| Crystal | Case | Functional | Remark | Result |
|---|---|---|---|---|
| amorphous SiO$_2$ surface with an OH density of 4.1 nm⁻² | etch step (*O)3Si(OH) + HCl(g) + H2O(g) → (*O)3SiCl + H2O(g) + H2O(g) (HCl replacing OH, with H2O as the proton's relay), 1.45 nm² cell, Si site starting with 1.59, 1.61, 1.64 and 1.65 Å bonds to O | r2SCAN+rVV10 | one patch of a glass that a learned potential made; one site of one small amorphous model; the saddle covers only a later part of the step; the surface is metastable, as it has a lower form | ΔZPE of activation from the adsorbed state 0.09 eV; ZPE correction to E$_{TS}$ (referenced to separated reactants) 0.23 eV |
| Si(100)-2×1 surface with one OH and one H per dimer and all OH groups aligned on one side of the row | reaction O-H* + BCl3 → O-BCl2* + HCl (first ligand exchange), in-plane supercell area of 1.18 nm² | r2SCAN+rVV10 | - | ΔZPE (adsorbed reactants → transition state) -0.09 eV; ZPE contribution to the barrier height measured from the separated reactants -0.04 eV; ΔE$_{ZPE}$ for reactant adsorption before reaction 0.05 eV; ZPE contribution to ΔE$_{rxn}$ (separated products relative to separated reactants) -0.08 eV |